## the gas-phase dissociative electron attachment e⁻ + SnHF → SnH⁻ + F
B2GP-PLYP-D3(BJ)//ωB97X-D3(BJ) results
remark: not checked against measurements
0 K thermochemical threshold energy: 3.82 eV

## ion-pair production in the gas phase (e + Rh(O)H → RhH⁺ + O⁻ + e)
ωB97M-V//ωB97X-D3(BJ) results
remark: not checked against measurements; unsure, as CCSD(T) disagrees
0 K thermochemical threshold energy: 10.31 eV

## gas-phase DEA pathway of Fe(C2H4)(CO)3 with Fe(C2H4)(CO)2⁻ as the ionic fragment and CO as the neutral fragment
ωB97M-V//ωB97X-D3(BJ) results
remark: not checked against measurements; a ground state's spin is unsure; spin-contaminated
0 K thermochemical threshold energy: -0.32 eV

## the gas-phase dissociative ionization e⁻ + PtO → Pt + O⁺ + 2 e⁻
ωB97M-V//ωB97X-D3(BJ) results
remark: not checked against measurements; includes a large, rough spin-orbit shift; a ground state's spin is unsure
0 K thermochemical threshold energy: 17.46 eV

## ion-pair production in the gas phase (e + MoO2F2 → MoO2F⁺ + F⁻ + e)
CCSD(T)//ωB97X-D3(BJ) results
remark: not checked against measurements; some of this molecule's thresholds have a large triples correction
0 K thermochemical threshold energy: 11.77 eV

## gas-phase dissociative ionization e⁻ + ReO2(OMe) → ReO(OMe)⁺ + O + 2 e⁻
ωB97M-V//ωB97X-D3(BJ) results
remark: not checked against measurements
0 K thermochemical threshold energy: 14.96 eV

## dissociative attachment process e + YCl3(AsH3) → Cl⁻ + YCl2(AsH3) in the gas phase
PBE0-D3(BJ)//ωB97X-D3(BJ) results
remark: not checked against measurements
0 K thermochemical threshold energy: 2.11 eV

## the gas-phase dissociative electron attachment e⁻ + GaMe2(NEt2) → GaMe2⁻ + NEt2
ωB97M-V//ωB97X-D3(BJ) results
remark: not checked against measurements
0 K thermochemical threshold energy: 2.38 eV